Computed values

YSi2 in P6/mmm, dilute Zn solute
functional: DFT-r2SCAN
solution energy of Zn: -0.82 eV
enthalpy of dissolution per Zn atom at saturation: -0.39 eV
change in supercell volume due to one Zn atom: 0.2 Å³

Ti2Si in I4/mcm, dilute Zn solute
functional: DFT-r2SCAN
solution energy of Zn: -0.10 eV
enthalpy of dissolution per Zn atom at saturation: 0.44 eV
change in supercell volume due to one Zn atom: 2.5 Å³